a-In–Ga–Zn–O with cation ratio In:Ga:Zn = 1:3:6, Zn atom (bonded to 3 O; to 4 O without the defect; 2.99 Å from the defect) at an O vacancy holding two H (charge +2; as one H on metal and a hydroxyl; the missing O was bonded to 3 In and 1 Zn; nearest metals In at 2.2 Å, In at 2.4 Å, Zn at 2.5 Å, In at 3.1 Å and In at 3.2 Å)
functional: r2SCAN meta-GGA
remark: such values missed their lab check; a learned potential made the glass
zinc-67 quadrupolar coupling C_Q: 52.6 MHz
quadrupolar asymmetry parameter η_Q: 0.40

Zr2Al2O7 in non-crystalline form, reaction Zr-O + NH3 → Zr-NH2 + H-O of one molecule with one Zr-O bond, at one 2.17 Å bond picked as typical, with the attacked Zr bonded to 7 O, and the leaving O to 1 Al and 2 Zr at angles of 97° and 107° to the bond
functional: PBE0-D3(BJ) on r2SCAN+rVV10 geometries
remark: barely checked against measurements; a learned potential made the glass; other bonds change too; probably about 0.2 eV too low, to judge by coupled cluster on molecules; the search is unsure in glasses with a metal; includes the molecule's move from another atom, where it may react more easily; the attacked bond doesn't fully break
transition-state energy above the molecule's lowest state beside the bond: 2.06 eV

bare GaAs(110) slab, etch step (*As)2(*AsBr)GaBr → the surface without it + GaBr(g) (GaBr leaving; once the site has reacted with 1 Br2), 1.35 nm² cell
functional: rev-vdW-DF2//r2SCAN+rVV10
remark: not checked against measurements; it's only for a move to another site
reaction energy to the adsorbed final state, before desorption: 1.10 eV

CH4 on β-Si3N4(0001) with 6.0 Si-H and 6.0 NH per nm², coverage 0.67 per nm², intact
functional: r2SCAN+rVV10
deformation energy of the surface: 0.00 eV
molecular deformation energy on adsorption: 0.00 eV
adsorbate-surface interaction energy E_int at the adsorbed geometry: -0.17 eV
nonlocal vdW term of the adsorption energy: -0.11 eV
ΔZPE of adsorption: 0.04 eV
highest harmonic ν̃ of the adsorbate: 3143 cm-1

Ir(cyclo[C(CH2)CHCHCHCH])(cod) adsorbed on Ir(100), cod: 1,5-cyclooctadiene
functional: r2SCAN+rVV10//rev-vdW-DF2
remark: the same calculation in rev-vdW-DF2 missed its lab check; an adsorbate's ring lies on the surface, and has nearly left its metal
E_f [reference phases: Ir(s), CH4(g), H2(g)]: 11.25 eV

Al2Au (space group Fm-3m), unsupported Ø 0.47 nm nanowire with [110] axial orientation, made, 4 atoms per repeat, as Al3Au, 300 K, current along the wire
functional: PBEsol + non-self-consistent spin-orbit coupling on rescaled r2SCAN geometries
remark: not checked against measurements; partly reconstructed from the ideal cut
conductance in the ballistic limit: 2.96 G₀
ballistic conductance per unit cross-sectional area: 1.35 ×10¹⁵ S/m²
ballistic conductance per area normalized to the bulk value: 2.03
bulk-normalized conductivity (CRTA, same τ as bulk): 1.93

extra iridium atom in amorphous SiOₓ where x = 1.5, charge 0, mean over cells' lowest sites
functional: r2SCAN meta-GGA
remark: the glass is a bond-switching model
N↑ − N↓: 1 μ_B

LaAlO3 in non-crystalline form, one N2 molecule, at one cell's bottleneck, in a ring of 2 Al, 2 La and 4 O atoms, centred 1.66 Å from the nearest atom of the undisturbed glass, closest contact N to O 2.46 Å
functional: r2SCAN on r2SCAN+rVV10 geometries
remark: not checked against measurements; a learned potential made the glass; bonds of the glass change; a lower path may be missing
overall permeation barrier along the optimal minimum-energy path (MEP) through the glass, referenced to the isolated gas species: 3.62 eV
activation energy for diffusion, from the most stable site to the top of the easiest path through the glass: 2.25 eV

ordered Hf0.5Zr0.5O2 (space group Pc), C_O defect, on the O site with 2 Hf + 2 Zr neighbours at a mean 2.19 Å, and after taking an electron on the O site with 2 Hf + 2 Zr neighbours at a mean 2.19 Å, net spin 0 μB at charge +4 and 1 μB at charge +3, in a metastable form at charge +3
functional: DD-r2SCAN
remark: it has rearranged away from the named sites; the host also self-traps holes; from an extrapolated curve; such barriers missed their lab check, and real ones can be far lower
Marcus hole-capture barrier, q = +3: 2.16 eV

Wulff-shaped particle of θ (C2/m) Al2O3, with water at a chemical potential of -1.5 eV from a free molecule's energy at 0 K, from bulk and surface energies alone
functional: r2SCAN on r2SCAN+rVV10 geometries
remark: the same calculation in r2SCAN+rVV10 missed its lab check
equivalent sphere diameter below which it is more stable than the α (corundum, R-3c) phase (at that phase's density): 6.5 nm

TaSi2 (space group P6222), gallium diffusing by the vacancy mechanism, on Si's site, paired with a vacancy of Si, rich limits set by the pure elements or spontaneous vacancies, ignoring other compounds
functional: optB86b-vdW on r2SCAN geometries
remark: the same calculation in r2SCAN missed its lab check; diffusion in real samples may be far faster
Q with thermal equilibrium vacancies (Ta-rich limit): 2.02 eV
Q with thermal equilibrium vacancies (Si-rich limit): 2.70 eV

interstitial O near SiO2-covered polar faces of Al0.25Ga0.75N, 0.5 Å into the amorphous SiO2 from interface 2, the N face, (000-1), of Al0.25Ga0.75N against SiO2, bonded to 1 Ga + 1 Si at charge +2, bonded to 1 Ga + 1 Si at charge -2
functional: HISS
remark: one site in one model; includes a wider rearrangement of the stack; the defect moves or rebonds away from this site; an unsure charge correction; its depth differs with its charge; the same calculation in HSE06 missed its lab check
0/-2 CTL relative to the Al0.25Ga0.75N VBM: 2.68 eV

the aqueous cleavage of the Si-H bond of SiH(SiH3)F-H (a cluster model of silicon) by HF2⁻, 3 further explicit waters, etchant at 1 mol/L, associative path
functional: DLPNO-CCSD(T)/CBS//B3LYP-D4 plus ωB97M-V/SMD solvation
remark: this method missed its lab check; the change with temperature is unreliable
log10(k_Eyring/s⁻¹) per bond at 80 °C with 1 mol/L etchant: 2.6

ScAl3 (space group Pm-3m), Y_Al defect
functional: r2SCAN meta-GGA
remark: not checked against measurements
heat of solution of yttrium (references: bulk Y and bulk Al): 1.89 eV

amorphous In-Ga-Zn oxide (In:Ga:Zn = 1:3:2), Zn atom (bonded to 4 O; 3.73 Å from the defect) at interstitial H (charge +1; as a hydroxyl; nearest metals Ga at 2.4 Å, Ga at 2.5 Å, Ga at 2.5 Å, Zn at 2.6 Å and In at 3.1 Å)
functional: HSE06 on r2SCAN geometries
remark: such values missed their lab check; a learned potential made the glass
zinc-67 quadrupolar coupling C_Q: -22.8 MHz

otherwise clean Si(111)-2×2 with adatoms, band of the Si-Cl stretch of Cl bonded to Si (mixed with the motion of the slab's own bonds; one mode per cell) at the reacting site before the step Cl* + H* → HCl(g) (at an adatom and the nearest rest atom (Si-Cl and Ge-H)), 1.5 nm² cell
functional: rev-vdW-DF2
harmonic vibrational frequency: 519 cm-1